Simulation summary

Q: What does r2SCAN+rVV10 give for a loss peak (mostly the bend of OH bonded to Si) in the infrared difference spectrum (after less before, reacting groups only, field normal to the surface, 20 cm-1 line width) of the step O-H* + O-Ru(EtCp)* → (O)2Ru* + EtCpH (earlier: Ru(EtCp)(dmpd) binds at O-H and loses dmpd as Hdmpd; dmpd = 2,4-dimethylpentadienyl) on a-SiO2 surface at a coverage of 4.1 OH/nm² (in-plane cell area of 1.5 nm²) (remark: such values missed their lab check in r2SCAN+rVV10; one small patch, and a learned potential made the glass; the product may have lower forms)?
A: The vibrational frequency in the harmonic approximation is 1171 1/cm.

Task: estimate the DD-r2SCAN result for Ti on Hf's site next to interstitial H in monoclinic HfO2 in P21/c (net spin 0 μB at charge -1 and 1 μB at charge -2, in a metastable form at charge -2) (remark: one charge is never the lowest (negative U); the pair isn't bound at some charges; the host also self-traps holes; such barriers missed their lab check, and real ones can be far lower).
Answer: E_b (Marcus), hole capture, q = -2 2.45 eV